DFT results

## tetragonal RhMn in P4/mmm
GGA-PBEsol results
remark: not the ground state
computed band gap: 0.00 eV

## trigonal Ge$_2$SbBiTe$_5$ in P3m1
SCAN results
computed band gap: 0.31 eV

## monoclinic silicon(IV) oxide in C2
PBE+D3(BJ) results
computed band gap: 5.65 eV
measured: SiO2 (hexagonal, P3121): band gap 8.9 eV (direct)

## trigonal InB$_2$N$_2$Sb in P3m1, pressure: 6 GPa
r2SCAN+D3(BJ) results
computed band gap: 0.00 eV